| crystal | system | method | remark | result |
|---|---|---|---|---|
| a-InGaZnO4 | Ga atom (bonded to 4 O; 3.14 Å from the defect) at an O vacancy (charge +2; the missing O was bonded to 1 In, 1 Ga and 2 Zn; nearest metals Zn at 1.9 Å, Ga at 2.1 Å, Zn at 2.5 Å, In at 3.0 Å and Ga at 3.1 Å) | r2SCAN | such values missed their lab check; a learned potential made the glass | gallium-71 quadrupolar coupling C_Q -17.5 MHz; quadrupolar asymmetry 0.64 |
| initially bare AlN(10-10), after adsorbing 9.7 HBr per nm² | removal of one surface atom as NH3(g), 0.93 nm² cell | HSE06//r²SCAN+rVV10 | not checked against measurements; a rebuilt layer, which a real surface needn't reach; an upper bound | ΔE_removal at the most favorable site found, with any ligands drawn from the surface 2.99 eV |
| D022 Al3Ti | D0₂₂ phase | r²SCAN + Boltzmann transport | this method missed its lab check | a-axis phonon-limited resistivity at 673 K 24.0 μΩ-cm; phonon-limited electrical resistivity along c at 673 K 25.9 μΩ-cm; orientationally averaged phonon-limited resistivity at 673 K 24.6 μΩ-cm |
| gaseous iPr-fmd | name: the neutral radical of the N,N'-diisopropylformamidinato ligand | ωB97M-V without VV10//ωB97X-D3(BJ) | not checked against measurements | static isotropic electronic polarizability α_iso 16.7 Å³ |
| dissociative (e,2e) reaction of gas-phase TeH(NCO) leading to neutral Te(NCO) and the H⁺ ion | - | ωB97M-V//ωB97X-D3(BJ) | not checked against measurements | 0 K thermochemical limit for the reaction 15.99 eV |
| initially clean Al(111) after adsorption of 3.6 I atoms per nm² | removal of one surface atom as AlI3(g), in-plane supercell area: 0.83 nm2 | rev-vdW-DF2//r²SCAN+rVV10 | not checked against measurements; an upper bound | ΔE_removal at the most favorable site found, with any ligands drawn from the surface 1.95 eV |
| a-SiO2 (4.1 OH/nm²) | reaction O-H* + HfCl4 → O-HfCl3* + HCl at a full inhibitor layer of 2,2,6,6-tetramethyl-3,5-heptanedione (enol) (bound by Hthd + OH* → C11H19O2* + H2O; 1.4 per nm²), less one molecule per cell,, 1.45 nm² periodic slab model | optB88-vdW//r²SCAN+rVV10 | not checked against measurements; one patch of a glass that a learned potential made; the slab has a lower form | apparent barrier (transition state vs. separated reactants) -1.04 eV; barrier height measured from the adsorbed state 0.44 eV; shift of the transition-state energy by the inhibitor, inhibited less uninhibited surface, each at its best site -0.35 eV; E(adsorbed products) − E(separated reactants) -1.16 eV; reaction energy from the separated reactants to the separated products -0.73 eV |
| F occupying the oxygen site in amorphous 4:1:1 In-Ga-Zn oxide | O site initially coordinated by four In (2.05, 2.18, 2.26, 2.46 Å), Fermi level at the CBM, chemical potentials from ½F2 and ½O2 | r2SCAN | a learned potential made the glass; not checked against measurements; one site in one model; in a larger cell the conduction band may take its electrons | defect formation energy, q = -1 0.68 eV |
| [SnF2(OH)4]²⁻(aq) | octahedral structure, 2S + 1 = 1 | B3LYP-D4/C-PCM with no outer waters | - | Sn-F distance 2.060 Å; smallest Sn–O bond length to a hydroxido ligand 2.064 Å; maximum Sn–O bond length to a hydroxide ligand 2.079 Å |
| clean Si(111)-2×2 with adatoms | band of the antisymmetric deformation of SiH3 bonded to Si (2 modes per cell) at the reacting site after the step Si2H6(g) → Si2H5* + H* (at an adatom and the nearest rest atom (bare Si and bare Si)), slab model with a cell area of 1.5 nm² | r²SCAN+rVV10 | the product may have lower forms | harmonic frequency ω of the band's lowest-frequency mode 929 cm-1; harmonic wave number of the uppermost mode in the band 938 cm-1 |
| GaN in the flat-layer P6_3/mmc-type hexagonal structure (planarity imposed), with Ca on 25% and Si on 25% of cation sites | fully relaxed, single Ga24Ca12Si12N48 SQS | r²SCAN+rVV10 | - | effective coordination number around N 2.8; average bond length of N 1.876 Å |
| dissociation of MoOCl4* into MoCl4* and O* on Si-terminated hexagonal MoSi2(10-11) | - | r²SCAN+rVV10//rev-vdW-DF2 | this method puts whole depositions too far uphill; the surface itself rearranges | ΔE_rxn (species adsorbed separately) 0.14 eV |
| rutile SnO2 | C_i migration, path: the lowest for long-range travel along one line, charge +4 | r2SCAN | a rival form or path lies close; not checked against measurements | activation volume for migration (positive when the barrier increases with pressure) -2.3 Å³; dE_m/dε for in-plane biaxial strain, (001) plane (ε > 0 in tension) 191 meV/%; smallest signed change in migration barrier per unit tensile strain over all orientations, uniaxial stress along [100] 26 meV/%; (∂E_m/∂ε)_max over orientations, uniaxial stress along [100], tension positive 50 meV/% |
| amorphous indium-gallium oxide (1:1 In:Ga) | O atom (bonded to 1 In and 2 Ga; 2.81 Å from the defect) at an O vacancy holding one H (charge -1; as H on metal; the missing O was bonded to 2 In and 1 Ga; nearest metals In at 1.8 Å, In at 2.1 Å, Ga at 2.1 Å, In at 3.7 Å and Ga at 3.7 Å) | LAK on r²SCAN geometries | such values missed their lab check; a learned potential made the glass; metals trap two of the electrons, and in HSE06 such forms are almost never as stable as charge +1 | electric quadrupole coupling constant C_Q of the O-17 nucleus 5.30 MHz |
| the gas-phase dissociation SiF2(NEt2)⁺ → SiF2⁺ + NEt2 | - | ωB97M-V//ωB97X-D3(BJ) | not checked against measurements | D(0 K) 5.77 eV |
| gas-phase dissociation Hf(vinyl)4 → Hf(vinyl)3 + C2H3 | - | ωB97M-V//ωB97X-D3(BJ) | not checked against measurements | bond cleavage energy at 0 K 3.74 eV |